Computed values

With PBEsol, we obtain for a neutral vacant cesium site in CsH2N (P1) (52-atom host supercell) (remark: doubtful: the result may have an error that comes from the set-up or the analysis) a maximum spin magnetic moment on a single atom of 0.048 μ_B.